DFT results

Calculations on an O atom (bonded to 2 Ga and 1 Zn; 3.42 Å from the defect) at an O vacancy (charge +2; the missing O was bonded to 1 In, 2 Ga and 1 Zn; nearest metals Ga at 1.9 Å, Zn at 2.2 Å, In at 2.3 Å, Ga at 2.4 Å and Ga at 3.5 Å) in a-InGaZnO (In:Ga:Zn = 1:4:1) with r²SCAN (remark: such values missed their lab check; a learned potential made the glass; includes a lasting rearrangement of the glass) yield a quadrupole coupling C_Q of ¹⁷O of 3.83 MHz and a field-gradient asymmetry η of 0.74.
With r²SCAN, we obtain for an O atom (bonded to 3 In and 1 Ga; 2.72 Å from the defect) at an O vacancy (charge 0; the missing O was bonded to 2 In and 2 Ga; nearest metals Ga at 1.6 Å, In at 2.0 Å, In at 2.2 Å, Ga at 2.2 Å and Zn at 3.5 Å) in amorphous In-Ga-Zn oxide (In:Ga:Zn = 2:3:1) (remark: such values missed their lab check; a learned potential made the glass) a quadrupole coupling C_Q of ¹⁷O of 0.51 MHz and a field-gradient asymmetry η of 0.61.
Calculations on an O atom (bonded to 1 Ga and 3 Zn at 1.88 to 2.23 Å) in amorphous In-Ga-Zn oxide (In:Ga:Zn = 1:3:2) (defect-free, quenched sample 6) with LAK on r²SCAN geometries (remark: such values missed their lab check; a learned potential made the glass) yield a quadrupole coupling C_Q of ¹⁷O of 3.50 MHz.
Calculations on an O atom (bonded to 3 In and 1 Zn; 2.68 Å from the defect) at interstitial H (charge -1; as H on metal; nearest metals In at 1.9 Å, In at 2.2 Å, Ga at 2.9 Å, Zn at 2.9 Å and In at 3.1 Å) in a-InGaZnO (In:Ga:Zn = 10:1:1) with HSE06 on r²SCAN geometries (remark: such values missed their lab check; a learned potential made the glass; usually not the lowest form at this charge) yield a quadrupole coupling C_Q of ¹⁷O of 3.82 MHz.
With HSE06 on r²SCAN geometries, we obtain for an O atom (bonded to 3 In; 2.61 Å from the defect) at two interstitial H from a split H2 (charge 0; as one H on metal and a hydroxyl; the metals nearest to either H are In at 1.8 Å, Zn at 2.3 Å, In at 2.6 Å, In at 2.8 Å and In at 3.2 Å) in a-In-Zn-O (cation ratio In:Zn = 5:1) (remark: such values missed their lab check; a learned potential made the glass) a quadrupole coupling C_Q of ¹⁷O of 4.82 MHz.
With r²SCAN, we obtain for an O atom (bonded to 4 In; 2.89 Å from the defect) at an O vacancy (charge 0; the missing O was bonded to 2 In and 2 Zn; nearest metals Zn at 1.6 Å, Zn at 1.7 Å, In at 2.0 Å, In at 2.3 Å and Ga at 3.3 Å) in a-InGaZnO (In:Ga:Zn = 5:1:3) (remark: such values missed their lab check; a learned potential made the glass; the structure isn't a minimum in HSE06) a quadrupole coupling C_Q of ¹⁷O of 3.10 MHz and a field-gradient asymmetry η of 0.78.
Calculations on an O atom (bonded to 1 In and 2 Ga at 1.88 to 2.14 Å) in a-In-Ga-O (cation ratio In:Ga = 1:5) (defect-free, melt-quenched sample 7) with r²SCAN with semicore states (remark: such values missed their lab check; a learned potential made the glass) yield a quadrupole coupling C_Q of ¹⁷O of 4.59 MHz.
Calculations on an O atom (of a hydroxyl; neighbours In at 2.23 Å (which has 6 O), In at 2.26 Å (5 O); H at 0.971 Å; 0.97 Å from the defect) at interstitial H (charge +1; as a hydroxyl; nearest metals In at 2.6 Å, In at 2.6 Å, In at 2.8 Å, Ga at 2.8 Å and Ga at 3.0 Å) in a-In-Ga-O (cation ratio In:Ga = 2:1) with r²SCAN (remark: such values missed their lab check; a learned potential made the glass; the sign means little, as η is near 1) yield a quadrupole coupling C_Q of ¹⁷O of 6.85 MHz and a field-gradient asymmetry η of 0.78.
With HSE06 on r²SCAN geometries, we obtain for an O atom (bonded to 2 In and 1 Ga; 3.89 Å from the defect) at interstitial H (charge -1; as a hydroxyl; nearest metals In at 2.4 Å, Ga at 2.6 Å, In at 2.6 Å, In at 2.7 Å and In at 2.8 Å) in a-In-Ga-O (cation ratio In:Ga = 3:1) (remark: such values missed their lab check; a learned potential made the glass; it may ionize in a larger cell; metals trap two of the electrons, and in HSE06 such forms are almost never as stable as charge +1) a quadrupole coupling C_Q of ¹⁷O of 3.91 MHz.
Calculations on an O atom (bonded to 2 In and 1 Zn at 1.92 to 2.04 Å) in amorphous In-Ga-Zn oxide (In:Ga:Zn = 2:1:3) (defect-free, quenched sample 7) with LAK on r²SCAN geometries (remark: such values missed their lab check; a learned potential made the glass) yield a quadrupole coupling C_Q of ¹⁷O of 4.90 MHz.
With HSE06 on r²SCAN geometries, we obtain for an O atom (bonded to 1 In and 3 Zn; 2.73 Å from the defect) at an O vacancy holding one H (charge -1; as H on metal; the missing O was bonded to 1 In and 3 Zn; nearest metals Zn at 1.9 Å, Zn at 2.0 Å, Zn at 2.1 Å, In at 2.2 Å and Zn at 3.1 Å) in amorphous In-Zn oxide (In:Zn = 1:3) (remark: such values missed their lab check; a learned potential made the glass; it may ionize in a larger cell; metals trap two of the electrons, and in HSE06 such forms are almost never as stable as charge +1) a quadrupole coupling C_Q of ¹⁷O of -2.24 MHz.
Calculations on an O atom (bonded to 1 In, 1 Ga and 1 Zn; 2.97 Å from the defect) at interstitial H (charge +1; as a hydroxyl; nearest metals Zn at 2.3 Å, In at 2.4 Å, Ga at 2.6 Å, In at 2.6 Å and Ga at 2.8 Å) in amorphous In-Ga-Zn oxide (In:Ga:Zn = 1:2:1) with r²SCAN (remark: such values missed their lab check; a learned potential made the glass) yield a quadrupole coupling C_Q of ¹⁷O of 4.61 MHz and a field-gradient asymmetry η of 0.41.
Calculations on an O atom (bonded to 2 In and 2 Zn; 2.99 Å from the defect) at an O vacancy with one H 4.1 Å away (charge -1; as H on metal; the missing O was bonded to 2 Ga and 1 Zn; the metals nearest to the vacant site are In at 2.0 Å, In at 2.1 Å, In at 2.4 Å, Ga at 2.8 Å and Ga at 3.5 Å) in amorphous InGaZnO4 with HSE06 on r²SCAN geometries (remark: such values missed their lab check; a learned potential made the glass; it may ionize in a larger cell; metals trap two of the electrons, and in HSE06 such forms are almost never as stable as charge +1) yield a quadrupole coupling C_Q of ¹⁷O of -3.81 MHz.
With r²SCAN, we obtain for an O atom (bonded to 1 In and 2 Ga; 2.67 Å from the defect) at an O vacancy holding two H (charge +2; as one H on metal and a hydroxyl; the missing O was bonded to 3 Ga; nearest metals Ga at 1.8 Å, Ga at 2.3 Å, Ga at 2.7 Å, Ga at 3.0 Å and Ga at 3.0 Å) in a-In-Ga-O (cation ratio In:Ga = 1:2) (remark: such values missed their lab check; a learned potential made the glass) a quadrupole coupling C_Q of ¹⁷O of 4.14 MHz and a field-gradient asymmetry η of 0.40.
Calculations on an O atom (bonded to 2 Ga and 2 Zn; 3.02 Å from the defect) at interstitial H (charge +1; as a hydroxyl; nearest metals Ga at 2.4 Å, Zn at 2.4 Å, Ga at 2.9 Å, Zn at 3.0 Å and In at 3.3 Å) in a-InGaZnO (In:Ga:Zn = 2:1:2) with r²SCAN (remark: such values missed their lab check; a learned potential made the glass) yield a quadrupole coupling C_Q of ¹⁷O of -3.68 MHz and a field-gradient asymmetry η of 0.52.
Calculations on an O atom (bonded to 2 Ga and 1 Zn; 2.76 Å from the defect) at an O vacancy with one H 2.8 Å away (charge -1; as H on metal; the missing O was bonded to 2 Ga and 1 Zn; the metals nearest to the vacant site are Ga at 1.5 Å, Zn at 1.9 Å, Ga at 2.1 Å, Zn at 3.3 Å and Ga at 3.4 Å) in amorphous Ga-Zn oxide (Ga:Zn = 1:1) with HSE06 on r²SCAN geometries (remark: such values missed their lab check; a learned potential made the glass; metals trap two of the electrons) yield a quadrupole coupling C_Q of ¹⁷O of 5.20 MHz.
With r²SCAN with semicore states, we obtain for an O atom (bonded to 1 In and 2 Ga at 1.83 to 2.17 Å) in a-InGaZnO (In:Ga:Zn = 3:2:1) (defect-free, melt-quenched sample 7) (remark: such values missed their lab check; a learned potential made the glass) a quadrupole coupling C_Q of ¹⁷O of 4.52 MHz.
Calculations on an O atom (bonded to 1 In and 2 Zn at 1.93 to 1.98 Å) in a-In-Zn-O (cation ratio In:Zn = 1:5) (defect-free, melt-quenched sample 5) with LAK on r²SCAN geometries (remark: such values missed their lab check; a learned potential made the glass) yield a quadrupole coupling C_Q of ¹⁷O of -3.50 MHz.
With r²SCAN with semicore states, we obtain for an O atom (bonded to 4 In at 2.14 to 2.39 Å) in a-In-Zn-O (cation ratio In:Zn = 1:1) (defect-free, melt-quenched sample 7) (remark: such values missed their lab check; a learned potential made the glass) a quadrupole coupling C_Q of ¹⁷O of 2.25 MHz.
With r²SCAN, we obtain for an O atom (bonded to 3 In; 3.99 Å from the defect) at interstitial H (charge -1; as a hydroxyl; nearest metals In at 2.4 Å, Ga at 2.5 Å, In at 2.5 Å, In at 2.6 Å and Zn at 2.7 Å) in a-InGaZnO (In:Ga:Zn = 4:1:1) (remark: such values missed their lab check; a learned potential made the glass; it may ionize in a larger cell; metals trap two of the electrons, and in HSE06 such forms are almost never as stable as charge +1; includes a lasting rearrangement of the glass) a quadrupole coupling C_Q of ¹⁷O of 3.43 MHz and a field-gradient asymmetry η of 0.51.
With LAK on r²SCAN geometries, we obtain for an O atom (bonded to 3 Ga at 1.80 to 2.17 Å) in a-Ga-Zn-O (cation ratio Ga:Zn = 5:1) (defect-free, melt-quenched sample 5) (remark: such values missed their lab check; a learned potential made the glass; the sign means little, as η is near 1) a quadrupole coupling C_Q of ¹⁷O of -5.27 MHz.
Calculations on an O atom (bonded to 1 In and 3 Ga; to 1 In and 2 Ga without the defect; 2.61 Å from the defect) at interstitial H (charge -1; as H on metal; nearest metals Ga at 1.7 Å, Ga at 2.0 Å, In at 3.1 Å, In at 3.1 Å and In at 3.3 Å) in amorphous In-Ga oxide (In:Ga = 1:1) with HSE06 on r²SCAN geometries (remark: such values missed their lab check; a learned potential made the glass; usually not the lowest form at this charge) yield a quadrupole coupling C_Q of ¹⁷O of 4.09 MHz.
Calculations on an O atom (bonded to 1 In, 1 Ga and 2 Zn; 2.94 Å from the defect) at interstitial H (charge -1; as H on metal; nearest metals Zn at 1.6 Å, Zn at 1.9 Å, Ga at 2.5 Å, Zn at 2.6 Å and Ga at 3.0 Å) in a-InGaZnO (In:Ga:Zn = 1:1:2) with LAK on r²SCAN geometries (remark: such values missed their lab check; a learned potential made the glass; usually not the lowest form at this charge) yield a quadrupole coupling C_Q of ¹⁷O of -2.83 MHz.
Calculations on an O atom (bonded to 1 In and 3 Zn; 2.54 Å from the defect) at interstitial H (charge -1; as H on metal; nearest metals In at 1.9 Å, Zn at 2.0 Å, In at 2.2 Å, In at 3.2 Å and In at 3.2 Å) in a-In-Zn-O (cation ratio In:Zn = 1:2) with LAK on r²SCAN geometries (remark: such values missed their lab check; a learned potential made the glass; usually not the lowest form at this charge) yield a quadrupole coupling C_Q of ¹⁷O of -2.71 MHz.